First-principles data

Calculations on ZnGeTeO6 (space group No. 149) with DFT (r2SCAN) yield a κ_L along a at 300 K (BTE, r2SCAN) of 5.13 W m-1 K-1, a b-axis κ_l at T = 300 K obtained by solving the BTE with the r²SCAN functional of 5.13 W m-1 K-1, a κ_ph ∥ c (300 K, BTE, r2SCAN) of 5.27 W m-1 K-1, a phonon mean free path at which the normalized cumulative κ_L reaches 0.5 (BTE with r2SCAN, T = 300 K) of 49.9 nm, an average LTC at 300 K excluding isotope scattering, from r2SCAN Boltzmann transport calculations of 5.23 W m-1 K-1 and a 4ph scattering rate Γ_4ph normalised by the total rate for heat-carrying modes at 300 K (BTE with r2SCAN force constants) of 5.6 %.